First-principles data

We ran PBEsol on a neutral Ge_Rh center in lanthanum rhodium germanide La5Rh2Ge (Fmmm, no. 69) (32-atom supercell) and found that its density of states within about 0.4 eV of the Fermi level is 0.918 states/eV per atom.

We ran LDA on a N_O center (site 1 of 4) in potassium pentavanadate (P31m, no. 157) (site fraction 1/28) and found that its net spin moment of the cell is 1 μB and its largest spin moment on one atom is 0.860 μB.